According to PBEsol, Ti8C2N5 (Immm, no. 71) has a total magnetic moment per atom of 0.00 μB per atom.
At the r2SCAN level, Mn2FeRh4Sb (I4/mmm, no. 139) shows a volume per atom of 14.7 Å³ per atom.
At the derived from PBEsol, and from the RPA on the lowest face (on RPBE's orbitals, with PBEsol's relaxation) level, ZrTiSi (I4/mmm) shows a shear modulus times atomic spacing, normalized by the random-phase approximation (RPA) surface energy of 8.5.
At the r2SCAN level, NiPd2Te4 (C2/m, no. 12) shows a formation energy from the elements of -0.28 eV per atom.
At the HSE06 level, RbTl3V2O7 (P3m1) shows a theoretical smallest direct gap of 3.31 eV and a theoretical electronic band gap Eg with SOC included of 3.06 eV.
At the r2SCAN+rVV10 level, the (10-10) surface of MgBeF4 (P3_121, no. 152) shows a surface energy γ of 0.55 J m-2.
At the r2SCAN level, MnFeCo2Ni2GaGe (P-4m2, no. 115) shows a maximum local magnetic moment of 3.65 μB, a saturation magnetization of 1.38 T, a modulus of the electron spin polarization P(EF) of 31 % and a FM stabilisation energy against the most favourable competing order of 62.1 meV per magnetic atom.
At the r2SCAN+U level, SrNiP2O7 (P2_1/c, no. 14) (remark: the magnetic order is undecided) shows a total magnetic moment per atom of 0.00 μB per atom.